## Sb2SeTe2, sheet
r²SCAN+D3(BJ) results
remark: doubtful
electron affinity: 4.04 eV

## molybdenum ditelluride, sheet, 180°-twisted bilayer with Te in the hollow position
rev-vdW-DF2 results
electron affinity: 4.02 eV

## InGaSSe, sheet
PBE+D3(BJ) results
electron affinity: 4.50 eV

## BiSbSeTe2, sheet, two layers, turned 180°, Te over Se
LDA results
remark: doubtful
electron affinity: 5.37 eV

## WS2, sheet, two layers, turned 180°, S over a hollow
HSE06@PBE results
electron affinity: 3.51 eV

## Bi2SeTe2, sheet, parallel bilayer, Te-on-Bi stacking
PBE+D3 results
electron affinity: 4.50 eV

## platinum diselenide, sheet
HSE06 results
electron affinity: 4.21 eV

## WSSe, sheet, parallel bilayer, Se-on-W stacking
HSE06@PBE results
remark: doubtful
electron affinity: 4.41 eV

## InGaSe2, sheet, two layers, turned 180°, Se over a hollow
PBE0@PBE results
remark: doubtful
electron affinity: 4.14 eV

## In2SeS, sheet, 180°-twisted bilayer with Se in the hollow position
PBE+D3(BJ) results
remark: doubtful
electron affinity: 4.86 eV

## tungsten dioxide, sheet, bilayer, one layer rotated by 180°, O directly above O
rev-vdW-DF2 results
electron affinity: 5.26 eV

## lead selenide, sheet, bilayer, parallel stacking, Pb above a hollow site
LDA results
remark: doubtful
electron affinity: 5.82 eV

## CoO2, sheet, two layers, parallel, O over a deeper O
LDA+U results
electron affinity: 7.70 eV

## tin disulfide, sheet, 180°-twisted bilayer with S directly above non-interfacial S
r²SCAN results
electron affinity: 5.25 eV

## tungsten diselenide, sheet
PBE+D3(BJ) results
electron affinity: 3.42 eV

## InS, sheet, two layers, turned 180°, S over S
PBE+D3(BJ) results
electron affinity: 4.64 eV

## GeSSe, sheet
r²SCAN+D3(BJ) results
remark: doubtful
electron affinity: 5.56 eV

## bismuth sulfide, sheet
PBEsol+D3(BJ) results
electron affinity: 5.12 eV

## BiSbSe2Te, sheet, two layers, parallel, Se over Te
PBE+D3 results
electron affinity: 4.72 eV

## PtSSe, sheet, two monolayers in the same orientation, sulfur above sulfur
PBE results
remark: doubtful
electron affinity: 4.24 eV

## BN, sheet
PBE+D2 results
electron affinity: 1.14 eV

## gallium telluride, sheet, 180°-twisted bilayer, Te-on-Ga stacking
PBE+D3(BJ) results
electron affinity: 4.07 eV

## molybdenum diselenide, sheet
rev-vdW-DF2 results
electron affinity: 4.03 eV

## indium monotelluride, sheet, bilayer, one layer rotated by 180°, Te directly above Te
PBE+D3(BJ) results
electron affinity: 3.97 eV

## Bi2Te2S, sheet
r²SCAN+rVV10 results
electron affinity: 4.48 eV

## BiSbTe3, sheet, parallel bilayer, Te-on-Sb stacking
r²SCAN+D4 results
remark: doubtful
electron affinity: 4.12 eV

## PbBr2, sheet, two layers, parallel, Br over a deeper Br
PBEsol results
electron affinity: 4.36 eV

## BiSbSe3, sheet, two layers, turned 180°, Se over Se
PBE+D3(BJ) results
remark: doubtful
electron affinity: 4.99 eV

## In2TeSe, sheet, bilayer, parallel stacking, Se above a hollow site
r²SCAN results
remark: doubtful
electron affinity: 4.10 eV

## zirconium disulfide, sheet, 180°-twisted bilayer, S-on-Zr stacking
LDA+SOC results
remark: doubtful
electron affinity: 5.65 eV

## Zn2PI, sheet, two layers, turned 180°, I over P
PBE+D3 results
remark: doubtful
electron affinity: 3.68 eV

## Bi2Te3, sheet, two layers, parallel, Te over Bi
rev-vdW-DF2 results
electron affinity: 4.54 eV